Within HSE, TaRuNi₄ (space group F4̄3m) is found to have a calculated band gap of 0.0 eV.

LaNiAl (space group C2/m) was studied in HSE (remark: without LO-TO splitting), where its highest zone-center phonon frequency equals 309 cm-1.